LAK on r²SCAN geometries run on amorphous Ga2O3, Ga atom (bonded to 5 O at 1.92 to 1.99 Å) (the lower in coupling of 2 such), defect-free, quenched sample 2 (remark: such values missed their lab check; a learned potential made the glass) finished: ⁷¹Ga quadrupolar coupling constant C_Q = -13.7 MHz
RPBE//rev-vdW-DF2 run on the reaction cyclo[CCCHCHCH]* → CCHCHCHC* on Al-terminated Al3Ta(110) (remark: not checked against measurements) finished: ΔEr (each adsorbed species calculated separately) = 0.31 eV
r²SCAN on r²SCAN+rVV10 geometries run on hydroxylated monoclinic HfO2(001) surface (7.6 bridging OH/nm²), C atom (in C6H16HfN2; bonded to 3 H and N; one of 2 alike) of the adsorbed product of the step O-H* + O-Hf(NEtMe)3* → (O)2Hf(NEtMe)2* + HNEtMe (earlier: Hf(NEtMe)4 binds at O-H and loses NEtMe as HNEtMe), surface coverage 0.95 nm⁻² (remark: the product may have lower forms) finished: ground-state partial charge on C from Bader analysis = 0.37 e, final-state Bader charge of C, including the core-hole charge = -0.77 e, increase in the adsorbate's Bader electron population with the core hole (an overestimate of the charge transfer) = 0.17, initial-state ΔBE(C 1s) range across like atoms (max − min) = 0.08 eV
CCSD(T) with measured sublimation enthalpies run on reaction Mo(CH2CHCH2)4(g) + NH3(g) → Mo(s) + 11/3 CH3CHCH2(g) + HCN(g) finished: ΔHr at 298 K = -0.76 eV
LAK on r²SCAN geometries run on a-GaZnO (Ga:Zn = 5:1), H atom (neighbours Ga at 1.62 Å (which has 3 O), Zn at 1.79 Å (3 O); nearest O at 2.58 and 2.61 Å) at an O vacancy holding one H (charge 0; as H on metal; the missing O was bonded to 2 Ga and 1 Zn; nearest metals Ga at 1.8 Å, Ga at 2.0 Å, Zn at 2.4 Å, Ga at 3.1 Å and Ga at 3.1 Å) (remark: not checked against measurements; a learned potential made the glass; this form is never the stable one in HSE06) finished: A_iso(¹H) = 6.9 MHz, principal ¹H hyperfine coupling constant of least magnitude = 4.7 MHz, intermediate-magnitude principal value of the ¹H hyperfine tensor = 5.6 MHz, principal ¹H hyperfine coupling constant of greatest magnitude = 10.5 MHz
ωB97M-V//r²SCAN+rVV10 run on amorphous Al2O3 with 7.2×10¹⁴ F atoms/cm², reaction Al* + 3 F* + 2 H2(g) → Al vacancy + AlH2F(g) + 2 HF(g) at a top Al atom (originally bonded to 2 O and 2 F), in-plane supercell area: 1.11 nm2 (remark: r2SCAN+rVV10 missed its lab check on which materials etch; one patch of a glass that a learned potential made; the surface is metastable, as it has a lower form) finished: ΔE_rxn per atom removed (overall reaction) = 6.42 eV
LC-ωPBE-D3(BJ)/SMD//B3LYP-D4 run on the aqueous cleavage of the Si-N bond of Si(NH2)3-NHSi(CH3)3 (a cluster model of SiCN) by HF with H3O⁺, 3 further explicit waters, etchant at 1 mol/L, its parts already together, associative path (remark: this method missed its lab check) finished: G_rel of the 3rd intermediate (adduct, T = 25 °C, zero at isolated reactants) = -162.7 kJ mol⁻¹, Gibbs free energy of the fourth transition state (H transfer) relative to the separated reactants at 25 °C = -139.9 kJ mol⁻¹, Gibbs free energy of the fourth intermediate (adduct) relative to the separated reactants at 25 °C = -136.6 kJ mol⁻¹, ΔG‡ of TS5 measured from the separated reactants (H-transfer step, 25 °C) = -126.9 kJ mol⁻¹, relative free energy ΔG of the adduct IM5 at 25 °C (separated reactants taken as zero) = -150.8 kJ mol⁻¹, G_rel of the 6th TS (Si–N bond scission, T = 25 °C, zero at separated reactants) = -110.3 kJ mol⁻¹
HSE06 on r²SCAN geometries run on amorphous Ga-Zn oxide (Ga:Zn = 1:2), H atom (neighbours Zn at 1.66 Å (which has 3 O), Zn at 1.70 Å (3 O); nearest O at 2.62 and 2.67 Å) at an O vacancy holding one H (charge 0; as H on metal; the missing O was bonded to 4 Zn; nearest metals Zn at 1.7 Å, Zn at 2.0 Å, Zn at 2.3 Å, Zn at 2.7 Å and Zn at 3.2 Å) (remark: a learned potential made the glass; it may ionize in a larger cell; this form is never the stable one in HSE06) finished: Ns↑ − Ns↓ in the atom's PAW sphere = 0.001 electrons
r²SCAN+rVV10 run on SiO2 (amorphous, surface OH: 4.1 nm⁻²), band of the torsion of OH bonded to Si (mixed with the motion of the slab's own bonds; skeletal bend at Si bonded to four O; the lower in wavenumber of 2 such; one mode per cell) at the reacting site after the step O-H* + Hf(NEtMe)4 → O-Hf(NEtMe)3* + HNEtMe, slab model with a cell area of 1.5 nm² (remark: not checked against measurements; one small patch, and a learned potential made the glass; the product may have lower forms; less sure, as it couples to atoms that were held) finished: integrated IR absorption intensity per cell, polarised along the surface normal = 0.1 km/mol
scalar-relativistic LDA run on neutral Al atom interacting with a neutral Tc atom in vacuum, b = 0 trajectory on the lowest electronic state found, as a function of relative translational energy (remark: not checked against measurements) finished: distance of closest approach r0 at E = 1000 eV = 0.511 Å, distance of closest approach r0 at E = 3000 eV = 0.3415 Å
DFT (r2SCAN) run on a Si dangling bond (backed by two C and one N) near the interface of nitrided SiO2 on 4H-SiC(11-20), 0.6 Å into the 4H-SiC from interface 1, total charge 0, reaction: Si-H + NH3 → Si-NH2 + H2 (remark: one path at one site in one model; only H's modes are counted, with one too many at the saddle; not checked against measurements) finished: zero-point energy contribution to the forward reaction barrier for hydrogen (¹H) = -0.117 eV, ZPE correction to the forward barrier (D) = -0.083 eV, ZPE correction to the reverse activation energy (H) = 0.058 eV, ΔZPE of the reverse barrier with deuterium = 0.041 eV, ZPE correction to the reaction energy (H) = -0.175 eV, ZPE correction to ΔE_rxn with D in place of H = -0.124 eV
HSE06 on r²SCAN geometries run on a-InGaZnO (In:Ga:Zn = 1:2:1), H atom (no metal; nearest O at 2.10 and 2.52 Å) with the most spin in its sphere at interstitial H (charge 0; as unbonded H; nearest metals Zn at 2.3 Å, Ga at 2.5 Å, Zn at 2.7 Å, Ga at 2.7 Å and In at 2.7 Å) (remark: a learned potential made the glass; this form is never the stable one in HSE06) finished: Ns↑ − Ns↓ in the atom's PAW sphere = 0.334 electrons
LDA on r²SCAN geometries run on BAs (boron monoarsenide) [F-43m], slip by 1/6[11-2] on the (111) plane, glide-set plane, p-type with a carrier density of 2×10²⁰ cm^-3 (remark: not checked against measurements) finished: γ_usf with in-plane atomic positions held fixed and relaxation along the plane normal = 2371 mJ/m², γ-surface energy at the full slip vector, atoms relaxed only perpendicular to the slip plane = 28.0 mJ/m²
DFT (r2SCAN) run on amorphous InGaZnO4 of low density (5.24 g/cm³), Ga atom (with a share of the trapped electrons; neighbours O at 1.84, 1.86 and 2.02 Å; nearest metal In at 2.64 Å; 1.48 Å from the defect) at an O vacancy (charge 0; the missing O was bonded to 1 In, 1 Ga and 2 Zn; nearest metals Ga at 1.5 Å, In at 1.9 Å, Zn at 2.4 Å, Zn at 2.5 Å and Zn at 3.6 Å) (remark: such values missed their lab check; a learned potential made the glass) finished: ⁷¹Ga quadrupolar coupling constant C_Q = 24.0 MHz, EFG tensor asymmetry = 0.46
r²SCAN+rVV10 run on amorphous Si3N4 with 4.3 NH2 and 4.3 NH per nm², reaction [C2H3O2]* + Ru(tmm)(CO)3 → [C2H3O2]Ru(tmm)(CO)2* + CO (Ru(tmm)(CO)3 = tricarbonyl(trimethylenemethane)ruthenium) at a full inhibitor layer of acetic acid (bound by AcOH + NH2* → C2H3O2* + NH3; 4.3 per nm²), 1.16 nm² cell (remark: not checked against measurements; its edge-sharing tetrahedra may be unusually reactive; one patch of a glass that a learned potential made; the slab has a lower form) finished: reaction energy from the separated reactants to the adsorbed products = 0.87 eV, reaction energy to the fully separated products, referenced to the separated reactants = 0.99 eV
ωB97M-V/SMD//B3LYP-D4 run on 1st TS for Si-O cleavage with HF2⁻(aq) as the etching species and the Si(OSiH3)(OH)2-OH cluster standing in for SiO2, 3 further explicit waters, etchant at 1 mol/L, associative path; at this point: Si-F forms and H transfer finished: WBI(Si–O_leaving) = 0.71, IAO charge on the central Si atom = 1.90 e, leaving O atom charge (IAO) = -0.91 e, Wiberg index of the developing Si···F bond = 0.22